Simulation summary

At the hybrid DFT (HSE06) level, a Cr_Ga center in monoclinic Ga2O3 (charge +2, spin 1/2, on the Ga site with 4 O at a mean 1.84 Å, about Cs symmetry, nucleus: O with 1 Cr at 1.69 Å and 1 Ga at 2.14 Å, 1.69 Å from the atom with the most spin) shows a ¹⁷O principal hyperfine coupling constant (smallest in magnitude) of 9.09 MHz, an intermediate-magnitude principal value of the ¹⁷O hyperfine tensor of 11.8 MHz, a ¹⁷O principal hyperfine coupling constant (largest in magnitude) of -15.9 MHz and a core-polarization contribution to the ¹⁷O isotropic hyperfine coupling constant of -2.90 MHz.
According to ωB97M-V//ωB97X-D3(BJ), the gas-phase dissociative ionization e⁻ + TiCl(NMe2)2 → TiCl(NMe2) + NMe2⁺ + 2 e⁻ (remark: not checked against measurements; a ground state's spin is unsure; the ion is taken intact, though it has a lower isomer) has a thermochemical threshold at 0 K of 12.28 eV.
At the DFT (r2SCAN) level, an O atom (bonded to 2 Ga and 1 Zn; 2.69 Å from the defect) at interstitial H (charge -1; as H on metal; nearest metals Zn at 1.7 Å, Zn at 1.9 Å, Ga at 2.4 Å, Ga at 3.2 Å and Zn at 3.3 Å) in amorphous Ga-Zn mixed oxide with a molar Ga-to-Zn ratio of 1:1 (remark: not checked against measurements; a learned potential made the glass; usually not the lowest form at this charge; without the cell's charged background, about 0.2 eV higher per unit of positive charge; with the core hole its sign may differ) shows an O 1s BE shift (initial state only) vs. mean O BE of the defect-free film of -0.19 eV and an initial-state O 1s core-level binding energy shift relative to the same atom in the defect-free structure of -0.05 eV.
According to LAK ΔSCF on r2SCAN geometries, a metal with a share of the trapped electrons at an O vacancy (charge 0) in amorphous indium gallium zinc oxide with an atomic ratio of In:Ga:Zn = 10:1:1 (remark: not checked against measurements; a learned potential made the glass; most sites may ionize in a larger cell; some sites include a lasting rearrangement of the glass) has an average In 3d chemical shift at 27 indium sites from the mean indium binding energy in the defect-free film of -0.35 eV, an In 3d BE shift vs. the defect-free film's In mean (lowest of 27 In sites) of -0.88 eV, an In 3d binding energy minus its mean over In atoms in the defect-free film, highest of 27 sites where the atom in question is In of 0.17 eV, an In 3d binding energy shift scatter (1σ, 27 sites where the selected atom is In) of 0.26 eV, an avg. ΔBE(In 3d) (3 sites bonded to 3 O, vs. mean In BE of the defect-free film) of -0.09 eV and an avg. ΔBE(In 3d) (15 sites bonded to 4 O, vs. mean In BE of the defect-free film) of -0.41 eV.
At the DD-PBE0 on HSE06 geometries level, a nearest-neighbor H_i–C_Al pair in alpha-Al2O3 (charge -1, spin 1/2, about C1 symmetry, nucleus: O with 1 C at 1.42 Å and 3 Al at 1.93 to 2.02 Å, 1.42 Å from the atom with the most spin) (remark: this charge is never the stable one) shows a ¹⁷O A_iso of -25.0 MHz, an A_dip(¹⁷O) (A∥ = A_iso + 2A_dip) of -11.6 MHz, a ¹⁷O C_Q of -7.84 MHz and a net unpaired spin inside the atomic Voronoi polyhedron of 0.059 electrons.
According to DFT (r2SCAN), antipolar orthorhombic (Pbca) ZrO2 with Ti on 6.25% of the cation sites (clamped to the polar phase's (001) plane at -1% biaxial strain, in its own lowest orientation, one quasi-random Zr30Ti2O64 cell) (remark: not checked against measurements) has a computed E_g (counting any defect levels) of 3.40 eV.
According to hybrid DFT (HSE06), a nearest-neighbor V_Si–F_C pair in 4H-SiC (P63mc, hexagonal) (lowest-energy structure taken separately for each charge) (remark: it may have changed its form; not checked against measurements) has a formation energy at +2% (001) biaxial strain relative to the unstrained crystal, charge state -1, Fermi level at the valence band maximum of -439 meV.
At the DD-PBE0 level, substitutional N on the O site in amorphous In-Ga-O (In:Ga = 1:1) (O site, d(Ga–O) = 1.88, 1.90 Å and d(In–O) = 2.18 Å in the defect-free cell) (remark: a learned potential made the glass; not checked against measurements, and a related check on crystals missed; one site in one model; may include the glass's own relaxation) shows a charge-state transition level (1+/1-) under the CBM of 1.02 eV and a charge-state transition level (1+/1-) referenced to the VBM of 2.50 eV.